First-principles data

DFT (r2SCAN) predicts that intermetallic VNiRuPt (#47) has an unscreened Drude plasma energy of 4.82 eV, an unscreened plasma energy (minimum over polarisation directions) of 4.64 eV, a plasmonic figure of merit −ε′/ε″ at 633 nm of 0.01, a percentage of solar radiation absorbed by an opaque slab of 34 %, a T_vis of a 10 nm film of 8 % and a bandwidth of hyperbolic dispersion of 0.00 eV.
DFT (r2SCAN) predicts that intermetallic Pt9Sn2Bi (#123) has an unscreened Drude plasma energy of 2.57 eV, an unscreened plasma energy (minimum over polarisation directions) of 2.07 eV, a lowest plasmon energy of 21.82 eV, a percentage of solar radiation absorbed by an opaque slab of 44 %, a T_vis of a 10 nm film of 11 % and a bandwidth of hyperbolic dispersion of 0.00 eV.
r²SCAN+rVV10 gives Y6SbAs3Se2 (#12) an unscreened Drude plasma energy of 4.09 eV, an unscreened plasma energy (minimum over polarisation directions) of 3.93 eV, a lowest plasmon energy of 16.38 eV, a percentage of solar radiation absorbed by an opaque slab of 62 %, a T_vis of a 10 nm film of 57 % and a bandwidth of hyperbolic dispersion of 0.00 eV.
DFT (r2SCAN) predicts that intermetallic Zr5Bi (#189) has an unscreened Drude plasma energy of 2.87 eV, an unscreened plasma energy (minimum over polarisation directions) of 2.67 eV, a lowest plasmon energy of 16.62 eV, a plasmonic figure of merit −ε′/ε″ at 633 nm of 0.07, a percentage of solar radiation absorbed by an opaque slab of 40 % and a T_vis of a 10 nm film of 18 %.
DFT (r2SCAN) gives MgHf2Pd3 (P4/mmm) an unscreened Drude plasma energy of 5.27 eV, an unscreened plasma energy (minimum over polarisation directions) of 4.30 eV, a lowest plasmon energy of 12.17 eV, a plasmonic figure of merit −ε′/ε″ at 633 nm of 0.87, a percentage of solar radiation absorbed by an opaque slab of 37 % and a T_vis of a 10 nm film of 50 %.
DFT (r2SCAN) predicts that intermetallic SrAg5In7 (#44) has an unscreened Drude plasma energy of 4.83 eV, an unscreened plasma energy (minimum over polarisation directions) of 4.76 eV, a lowest plasmon energy of 10.14 eV, a plasmonic figure of merit −ε′/ε″ at 633 nm of 0.93, a percentage of solar radiation absorbed by an opaque slab of 24 % and a T_vis of a 10 nm film of 18 %.
DFT (r2SCAN) predicts that intermetallic NbWMo (#12) has an unscreened Drude plasma energy of 7.27 eV, an unscreened plasma energy (minimum over polarisation directions) of 7.16 eV, a lowest plasmon energy of 10.72 eV, a plasmonic figure of merit −ε′/ε″ at 633 nm of 0.10, a percentage of solar radiation absorbed by an opaque slab of 34 % and a T_vis of a 10 nm film of 17 %.
DFT (r2SCAN) predicts that intermetallic DyRhIn (#189) has an unscreened Drude plasma energy of 3.45 eV, an unscreened plasma energy (minimum over polarisation directions) of 2.94 eV, a lowest plasmon energy of 13.20 eV, a percentage of solar radiation absorbed by an opaque slab of 40 %, a T_vis of a 10 nm film of 28 % and a bandwidth of hyperbolic dispersion of 0.00 eV.
DFT (r2SCAN) predicts that intermetallic Ti6VRh5 (#65) has an unscreened Drude plasma energy of 3.73 eV, an unscreened plasma energy (minimum over polarisation directions) of 3.11 eV, a lowest plasmon energy of 10.43 eV, a plasmonic figure of merit −ε′/ε″ at 633 nm of 0.30, a percentage of solar radiation absorbed by an opaque slab of 39 % and a T_vis of a 10 nm film of 22 %.
DFT (r2SCAN) predicts that ScPt5Zn4 (P4/mmm) has an unscreened Drude plasma energy of 5.05 eV, an unscreened plasma energy (minimum over polarisation directions) of 4.82 eV, a plasmonic figure of merit −ε′/ε″ at 633 nm of 0.53, a percentage of solar radiation absorbed by an opaque slab of 36 %, a T_vis of a 10 nm film of 28 % and a bandwidth of hyperbolic dispersion of 0.00 eV.
DFT (r2SCAN) gives intermetallic Ca2ScZn3 (#65) an unscreened Drude plasma energy of 4.14 eV, an unscreened plasma energy (minimum over polarisation directions) of 3.31 eV, a lowest plasmon energy of 12.18 eV, a plasmonic figure of merit −ε′/ε″ at 633 nm of 0.29, a percentage of solar radiation absorbed by an opaque slab of 39 % and a T_vis of a 10 nm film of 36 %.
DFT (r2SCAN) predicts that the scandium cobalt silicide Sc2CoSi3 (#8) has an unscreened Drude plasma energy of 3.16 eV, an unscreened plasma energy (minimum over polarisation directions) of 2.69 eV, a lowest plasmon energy of 17.67 eV, a plasmonic figure of merit −ε′/ε″ at 633 nm of 0.02, a percentage of solar radiation absorbed by an opaque slab of 43 % and a T_vis of a 10 nm film of 23 %.
DFT (r2SCAN) gives intermetallic CaIrAl4 (#51) an unscreened Drude plasma energy of 3.84 eV, an unscreened plasma energy (minimum over polarisation directions) of 3.25 eV, a lowest plasmon energy of 15.67 eV, a percentage of solar radiation absorbed by an opaque slab of 47 %, a T_vis of a 10 nm film of 15 % and a bandwidth of hyperbolic dispersion of 0.00 eV.
DFT (r2SCAN) predicts that intermetallic Ag2Ga3 (#15) has an unscreened Drude plasma energy of 5.59 eV, an unscreened plasma energy (minimum over polarisation directions) of 5.25 eV, a lowest plasmon energy of 11.67 eV, a plasmonic figure of merit −ε′/ε″ at 633 nm of 0.87, a percentage of solar radiation absorbed by an opaque slab of 24 % and a T_vis of a 10 nm film of 16 %.
DFT (r2SCAN) predicts that intermetallic ScNbRh6 (#225) has an unscreened Drude plasma energy of 6.06 eV, a lowest plasmon energy of 9.78 eV, a plasmonic figure of merit −ε′/ε″ at 633 nm of 0.19, a percentage of solar radiation absorbed by an opaque slab of 33 %, a T_vis of a 10 nm film of 12 % and an avg. Im ε_inter for λ from 800 to 2500 nm of 46.
DFT (r2SCAN) predicts that intermetallic ScAg6Zn8 (#148) has an unscreened Drude plasma energy of 4.87 eV, an unscreened plasma energy (minimum over polarisation directions) of 4.45 eV, a lowest plasmon energy of 10.10 eV, a plasmonic figure of merit −ε′/ε″ at 633 nm of 0.86, a percentage of solar radiation absorbed by an opaque slab of 25 % and a T_vis of a 10 nm film of 20 %.